Simulation summary

Formula  System  Theory  Remark  Through-thickness electric field in the film (positive along P, negative against it) [MV/cm]
short-circuited TiN(111)/Hf₀.₅Zr₀.₅O₂(001)/TiN(111) capacitor with a polar Pca2_1 film and Ti-terminated electrodes  film: 8 cation layers of ordered alloy, electrodes: rock-salt TiN strained to film, model: abrupt and single-domain, P reference: cubic fluorite, top interface: 1/2 F added per outermost cation, P direction: toward top  PBEsol on r2SCAN+rVV10 geometries  not checked against measurements; sensitive to spin  -0.4